orthorhombic Ag3Sn | r2SCAN+D3(BJ)-ATM | density of states within about 0.4 eV of the Fermi level 0.260 states/eV per atom
hexagonal niobium carbide (P-6m2) | SCAN | density of states within about 0.4 eV of the Fermi level 0.727 states/eV per atom
cubic MoPt3 (Pm-3m) | SCAN+rVV10 | magnetic moment 0.52 μB/atom
tetragonal Li2Nb2FeRuPb2 (P-4m2), 1 + 1 superlattice | PBEsol | formation energy -0.04 eV/atom
rock-salt gallium telluride (Fm-3m) | HSE06 | density of states within about 0.4 eV of the Fermi level 0.376 states/eV per atom
tetragonal Co2ZrGe2 (I4/mmm) | BEEF-vdW | density of states within about 0.4 eV of the Fermi level 0.711 states/eV per atom
orthorhombic Y2PtAl (Amm2) | PBEsol | volume 22.6 Å³/atom
Hf2Zr2C (P4mm), 2 + 2 superlattice | r2SCAN | density 9.479 g/cm³ | mean distance to the nearest neighbour 2.473 Å | lattice constant a 4.586 Å | lattice constant c 9.186 Å | mean distance from Zr to its 2 nearest neighbours 2.538 Å | mean distance from Hf to its 2 nearest neighbours 2.515 Å
monoclinic Zn2Cd2SSeTe2 (C2), 1 + 1 superlattice | HSE06 | density 5.376 g/cm³ | mean distance to the nearest neighbour 2.517 Å | lattice constant a 8.532 Å | lattice constant b 12.20 Å | lattice constant c 6.033 Å | β of the conventional cell 134.8 °
Zr4TaWAu2 (Pmma), 2 + 2 superlattice | PBEsol | density of states within about 0.4 eV of the Fermi level 0.898 states/eV per atom
tetragonal TaRhCoCd (I-4m2) | r2SCAN | reflectance at 589 nm 59.12 % | refractive index at 589 nm 3.982 | extinction coefficient at 589 nm 3.761 | refractive index at 193 nm 1.158 | extinction coefficient at 193 nm 2.230
monoclinic Cd2Ti4SiC (P2/m), 1 + 1 superlattice | LAK | density of states within about 0.4 eV of the Fermi level 0.551 states/eV per atom
monoclinic MnZnMo2O8 (P2), 1 + 1 superlattice | LDA | magnetic moment 0.42 μB/atom
VSe2H, sheet, two layers, parallel, Se over Se | r2SCAN+D3(BJ) | electron affinity 4.43 eV
orthorhombic Pt2Pd2Ni2AlGa (Pmmm), 2 + 2 superlattice | HSE06 (remark: doubtful: the cell isn't fully relaxed) | formation energy -0.73 eV/atom
monoclinic Mg2ZnAl2 (P2/m) | PBEsol (remark: doubtful: the k-mesh, or the interpolation on it, may be too coarse) | lattice constant a 4.525 Å | lattice constant b 2.919 Å | lattice constant c 7.201 Å | β of the conventional cell 107.3 °
trigonal Ca2MgBeSb2H2 (P3m1), 1 + 1 superlattice | r2SCAN | electron effective mass 0.37 m_e
Zn2SnGeAs4 (Pc), 2 + 2 superlattice | PBEsol (remark: doubtful: a label or description may not fit the structure that was computed) | formation energy -0.12 eV/atom
tetragonal NbWFe2Co8 (P-4m2), 1 + 1 superlattice | LDA | magnetic moment 0.84 μB/atom
D022 niobium trialuminide | r2SCAN | theoretical band gap 0.00 eV [measured: NbAl3 (phase not stated): band gap 0 eV (metallic, no gap)]
Ca2Ni3CuSiGe (P3m1), 2 + 2 superlattice | WC | density of states within about 0.4 eV of the Fermi level 0.521 states/eV per atom
hexagonal Ir4GaSn2Pb (P-6m2), 1 + 1 superlattice | PBEsol | volume 18.9 Å³/atom
tetragonal BaNiRuGe2 (I-4m2) | SevenNet-0 (machine-learned potential) (remark: doubtful: it relaxed to a cell whose proportions differ from the given one's by over 8%) | shear modulus (Hill average) 21.96 GPa | Young's modulus (Hill average) 58.55 GPa | elastic constant C11 104.8 GPa | elastic constant C12 44.93 GPa | elastic constant C13 47.43 GPa | elastic constant C33 59.41 GPa
Nb2AlGa (I-4m2), 1 + 1 superlattice | PET-OMat-S (machine-learned potential) | elastic Debye temperature 412.1 K
CaTlSCl, ultrathin sheet | HSE06 | theoretical smallest direct gap 4.018 eV
monoclinic Ca2Mn2SbAsH2 (P21/m), 2 + 2 superlattice | r2SCAN (remark: not the ground state) | theoretical band gap 0.00 eV
tetragonal Cr4AsP (P4/nmm), 2 + 2 superlattice | PBEsol (remark: not the ground state) | formation energy 0.12 eV/atom
rhombohedral TiPt4 (R-3m) | EAM (force field) | volume 15.4 Å³/atom
MnSeS (P3m1), 3 + 3 superlattice | rev-vdW-DF2 | magnetic moment 0.90 μB/atom
orthorhombic NbRuCoPt (Pmmm) | r2SCAN | volume 14.0 Å³/atom
Hf4Pd (I4/mmm) | PBEsol | volume 19.8 Å³/atom
monoclinic BaLiAgGa (P2/m), 1 + 1 superlattice | r2SCAN | mean distance from Li to its 6 nearest neighbours 2.732 Å | mean distance from Ag to its 6 nearest neighbours 2.742 Å